Calculated properties

amorphous In-Ga oxide (In:Ga = 1:1), In atom (bonded to 5 O; 2.65 Å from the defect) at interstitial H (charge +1; as a hydroxyl; nearest metals In at 2.7 Å, Ga at 2.7 Å, In at 2.7 Å, Ga at 2.8 Å and In at 2.9 Å) by DFT-r2SCAN (remark: not checked against measurements; a learned potential made the glass; includes a lasting rearrangement of the glass; without the cell's charged background, about 0.2 eV higher per unit of positive charge; with the core hole its sign may differ) => ΔE_B(In 1s, initial state) with respect to the pristine-film In average 0.20 eV, change in the atom's initial-state In 1s binding energy on introducing the defect 0.16 eV
reaction Mo(CH2CHCH2)Cp(CO)2* → Mo(CH2CHCH)Cp(CO)2* + H* on Mo(110) precovered with 2.9 CH2CHCH2 per nm², simulation cell of 1.75 nm² in the surface plane by optB88-vdW//rev-vdW-DF2 (remark: the same calculation in rev-vdW-DF2 missed its lab check on clean surfaces' barriers; the layer rearranges into a higher form than its reference, and a lower one may exist; an adsorbed state may be short-lived; the search may have missed a lower arrangement of the layer; only an estimate, as no saddle converged) => E_a from the adsorbed reactant 0.38 eV
product complex for the gas-phase protonolysis reaction SiH3N(CH3)2 + HCOOH → SiH3OCHO + HN(CH3)2, S = 0 by PW6B95-D3(BJ)//ωB97X-D3(BJ) (remark: not checked against measurements) => H − H(separated reactants) at 298 K -74.2 kJ mol⁻¹
a-In–Ga–Zn–O with cation ratio In:Ga:Zn = 1:3:2, O atom (bonded to 1 Ga and 2 Zn; 3.15 Å from the defect) at interstitial H (charge -1; as a hydroxyl; nearest metals Zn at 2.5 Å, In at 2.7 Å, Ga at 2.8 Å, In at 2.8 Å and In at 3.0 Å) by LAK on r2SCAN geometries (remark: such values missed their lab check; a learned potential made the glass; metals trap two of the electrons, and in HSE06 such forms are almost never as stable as charge +1; includes a lasting rearrangement of the glass; the sign means little, as η is near 1) => C_Q(¹⁷O) 4.80 MHz